Within DFT (r2SCAN), NbWIrPt (Pmmm) is found to have a plasma frequency of 6.57 eV, a rms Fermi velocity of 7.66 ×10⁵ m/s, a resistivity times mean free path of 9.13 ×10⁻¹⁶ Ω m², a lowest plasma frequency of 6.35 eV, a highest plasma frequency of 6.68 eV and a resistivity times mean free path along best axis of 8.75 ×10⁻¹⁶ Ω m².
Hf2Ni2Rh4C (I4/mmm) was studied in DFT (r2SCAN), where its plasma frequency equals 0.86 eV, its rms Fermi velocity equals 4.02 ×10⁵ m/s, its resistivity times mean free path equals 285 ×10⁻¹⁶ Ω m², its lowest plasma frequency equals 0.79 eV, its highest plasma frequency equals 0.89 eV and its resistivity times mean free path along best axis equals 257 ×10⁻¹⁶ Ω m².
Within DFT (r2SCAN), La$_2$Ni$_3$AgSb$_4$ (P$\bar{4}$m2) is found to have a plasma frequency of 3.12 eV, a rms Fermi velocity of 4.61 ×10⁵ m/s, a resistivity times mean free path of 25.1 ×10⁻¹⁶ Ω m², a lowest plasma frequency of 2.70 eV, a highest plasma frequency of 3.31 eV and a resistivity times mean free path along best axis of 22.2 ×10⁻¹⁶ Ω m².
Within DFT (r2SCAN), ScPd$_4$Au$_5$ (P$\bar{1}$) is found to have a plasma frequency of 4.76 eV, a rms Fermi velocity of 6.95 ×10⁵ m/s, a resistivity times mean free path of 15.8 ×10⁻¹⁶ Ω m², a lowest plasma frequency of 4.09 eV, a highest plasma frequency of 5.55 eV and a resistivity times mean free path along best axis of 12.2 ×10⁻¹⁶ Ω m².
ZrGa$_3$ (Pm$\bar{3}$m) was studied in DFT (r2SCAN), where its plasma frequency equals 7.67 eV, its rms Fermi velocity equals 10.0 ×10⁵ m/s and its resistivity times mean free path equals 8.95 ×10⁻¹⁶ Ω m².
Within DFT (r2SCAN), Fe$_5$NiRh$_6$ (Cmmm) is found to have a plasma frequency of 4.89 eV, a rms Fermi velocity of 4.86 ×10⁵ m/s, a resistivity times mean free path of 16.0 ×10⁻¹⁶ Ω m², a lowest plasma frequency of 4.69 eV, a highest plasma frequency of 5.00 eV and a resistivity times mean free path along best axis of 14.8 ×10⁻¹⁶ Ω m².
Within DFT (r2SCAN), Y$_2$NiIr$_3$P$_4$ (P$\bar{4}$m2) is found to have a plasma frequency of 3.91 eV, a rms Fermi velocity of 4.75 ×10⁵ m/s, a resistivity times mean free path of 16.3 ×10⁻¹⁶ Ω m², a lowest plasma frequency of 2.77 eV, a highest plasma frequency of 4.37 eV and a resistivity times mean free path along best axis of 13.1 ×10⁻¹⁶ Ω m².
Within DFT (r2SCAN), RbMnOSe (Pmmn) is found to have a plasma frequency of 3.77 eV, a rms Fermi velocity of 9.89 ×10⁵ m/s, a resistivity times mean free path of 37.3 ×10⁻¹⁶ Ω m², a lowest plasma frequency of 0.13 eV, a highest plasma frequency of 6.21 eV and a resistivity times mean free path along best axis of 15.3 ×10⁻¹⁶ Ω m².
Ca$_2$MgPt$_4$Sb$_3$ (P$\bar{4}$m2) was studied in DFT (r2SCAN), where its plasma frequency equals 4.42 eV, its rms Fermi velocity equals 6.28 ×10⁵ m/s, its resistivity times mean free path equals 16.4 ×10⁻¹⁶ Ω m², its lowest plasma frequency equals 4.35 eV, its highest plasma frequency equals 4.55 eV and its resistivity times mean free path along best axis equals 16.0 ×10⁻¹⁶ Ω m².
Within DFT (r2SCAN), CuAl (Pmmn) is found to have a plasma frequency of 5.54 eV, a rms Fermi velocity of 9.24 ×10⁵ m/s, a resistivity times mean free path of 16.0 ×10⁻¹⁶ Ω m², a lowest plasma frequency of 4.98 eV, a highest plasma frequency of 6.02 eV and a resistivity times mean free path along best axis of 13.8 ×10⁻¹⁶ Ω m².
La$_6$ON$_5$ (C2/m) was studied in DFT (r2SCAN), where its plasma frequency equals 3.21 eV, its rms Fermi velocity equals 6.50 ×10⁵ m/s, its resistivity times mean free path equals 31.6 ×10⁻¹⁶ Ω m², its lowest plasma frequency equals 3.07 eV, its highest plasma frequency equals 3.41 eV and its resistivity times mean free path along best axis equals 28.7 ×10⁻¹⁶ Ω m².
Y2CoIr3P4 (P-4m2) was studied in DFT (r2SCAN), where its plasma frequency equals 3.03 eV, its rms Fermi velocity equals 3.60 ×10⁵ m/s, its resistivity times mean free path equals 22.3 ×10⁻¹⁶ Ω m², its lowest plasma frequency equals 2.45 eV, its highest plasma frequency equals 3.29 eV and its resistivity times mean free path along best axis equals 19.7 ×10⁻¹⁶ Ω m².
Within DFT (r2SCAN), FeGe (Pnma) is found to have a plasma frequency of 4.07 eV, a rms Fermi velocity of 5.35 ×10⁵ m/s, a resistivity times mean free path of 19.3 ×10⁻¹⁶ Ω m², a lowest plasma frequency of 3.44 eV, a highest plasma frequency of 4.74 eV and a resistivity times mean free path along best axis of 14.8 ×10⁻¹⁶ Ω m².
Within DFT (r2SCAN), HfPt$_7$Si$_2$ (I4/mmm) is found to have a plasma frequency of 4.57 eV, a rms Fermi velocity of 7.59 ×10⁵ m/s, a resistivity times mean free path of 19.4 ×10⁻¹⁶ Ω m², a lowest plasma frequency of 4.04 eV, a highest plasma frequency of 4.81 eV and a resistivity times mean free path along best axis of 18.2 ×10⁻¹⁶ Ω m².
GdGa2 (P6/mmm) was studied in DFT (r2SCAN), where its plasma frequency equals 4.12 eV, its rms Fermi velocity equals 6.19 ×10⁵ m/s, its resistivity times mean free path equals 18.7 ×10⁻¹⁶ Ω m², its lowest plasma frequency equals 3.74 eV, its highest plasma frequency equals 4.29 eV and its resistivity times mean free path along best axis equals 17.9 ×10⁻¹⁶ Ω m².
Within DFT (r2SCAN), Ho$_5$Si$_3$B (P6$_3$/mcm) is found to have a plasma frequency of 2.30 eV, a rms Fermi velocity of 2.45 ×10⁵ m/s, a resistivity times mean free path of 24.7 ×10⁻¹⁶ Ω m², a lowest plasma frequency of 1.68 eV, a highest plasma frequency of 3.19 eV and a resistivity times mean free path along best axis of 13.0 ×10⁻¹⁶ Ω m².